- Hg3SSe2 in P3m1, -0.8% uniaxial strain along [11-20]: PBE0 strain energy per atom 0.366 meV per atom, uniaxial stress σ (positive in tension) -0.490 GPa